| Formula | Symmetry | Theory | Remark | Energy of formation [eV/atom] |
|---|---|---|---|---|
| ordered Ta0.25Nb0.75P | Imm2 | revPBE | - | -0.98 |
| Sr2RuSnO6 | P4/mmm | PBE | not the ground state | -1.95 |